DFT results

[PBE] Si2CGe in R3m: formation energy from the elements = 0.38 eV/atom
[revPBE] AgAl3Li2O6 in C2/m, #12, neutral vacant O site (site 3 of 3), 36-atom cell, from the pure elements (remark: doubtful: it includes the strain energy of another functional's geometry): energy of formation = 6.60 eV